HfCuLuS4 [P4122, no. 91]
functional: r²SCAN
shear modulus: 38 GPa
modulus of elasticity: 99 GPa

ThLi6K2Te6 [R-3, no. 148]
functional: r²SCAN+rVV10
shear modulus: 18 GPa
modulus of elasticity: 44 GPa

Ti5Sc3N8 [R-3m, no. 166]
functional: r²SCAN
shear modulus: 193 GPa
modulus of elasticity: 466 GPa

P4S3 (phosphorus sesquisulfide) [Pnma, no. 62]
functional: r²SCAN+rVV10
shear modulus: 6 GPa
modulus of elasticity: 15 GPa